DFT results

Within RPBE//rev-vdW-DF2, the O adatom on Cp-covered Ru(0001) (1.3 Cp nm⁻²) (in-plane cell area 1.59 nm²) (remark: the same calculation in rev-vdW-DF2 missed its lab check on clean surfaces; the clean surface's cell may differ in width) is found to have an E_ads − E_ads(clean surface), positive if weaker of 0.04 eV.

Within rev-vdW-DF2, MoO(C6H6)* on O-precovered Mo(110), 10.7 O nm⁻² (in-plane cell area 1.12 nm²) (remark: this method missed its lab check on clean surfaces; the layer rearranges into a higher form than its reference, and a lower one may exist; the layer has a lower arrangement that the search missed; it binds differently on the clean surface) is found to have an E_ads − E_ads(clean surface), positive if weaker of 1.15 eV.